## (0 2 1)-oriented Ag3Pd2Y3 surface in Cmcm, No. 63
r2SCAN+rVV10 results
surface formation energy: 1.3 J/m^2

## (1 0 0)-oriented SnHgCu2Te2S2 surface in C2, No. 5
r2SCAN+rVV10 results
surface formation energy: 0.4 J/m^2

## (1 1 -2)-oriented Rh7Ba8SbF40 surface in P-1, No. 2
r²SCAN results
remark: may be polar
surface formation energy: 0.6 J/m^2

## (1 0 1)-oriented VEu2O4 surface in I4/mmm, No. 139
r²SCAN results
surface formation energy: 1.3 J/m^2

## (0 1 0)-oriented ordered Cd0.2Zn0.8O surface in Cmc21, No. 36
r²SCAN results
surface formation energy: 1.0 J/m^2

## (1 1 1)-oriented Ga2SrB2O7 surface in Cmcm, No. 63
r²SCAN results
surface formation energy: 1.1 J/m^2

## RuIn3Al8Sb12 in P1, (01-1) surface
r2SCAN+rVV10 results
remark: may be polar
surface formation energy: 0.8 J/m^2

## (1 0 0)-oriented GaMn6V5 surface in Immm, No. 71
r²SCAN results
surface formation energy: 2.1 J/m^2